| crystal | system | functional | remark | quadrupole coupling C_Q of ¹⁷O [MHz] |
|---|---|---|---|---|
| indium gallium oxide (amorphous, 2 In per 1 Ga) | O atom (bonded to 4 In; 3.34 Å from the defect) at an O vacancy (charge 0; the missing O was bonded to 3 In; nearest metals In at 1.6 Å, In at 1.9 Å, In at 2.3 Å, In at 3.3 Å and In at 3.5 Å) | LAK on r²SCAN geometries | such values missed their lab check; a learned potential made the glass | 2.39 |
| amorphous In-Ga-Zn oxide (In:Ga:Zn = 1:4:1) | O atom (bonded to 2 In and 1 Ga; 3.84 Å from the defect) at an O vacancy with one H 3.1 Å away (charge -1; as H on metal; the missing O was bonded to 3 Ga; the metals nearest to the vacant site are Ga at 1.6 Å, Ga at 2.3 Å, Ga at 2.6 Å, Ga at 3.0 Å and Zn at 3.2 Å) | LAK on r²SCAN geometries | such values missed their lab check; a learned potential made the glass; it may ionize in a larger cell; metals trap two of the electrons, and in HSE06 such forms are almost never as stable as charge +1; includes a lasting rearrangement of the glass | 5.15 |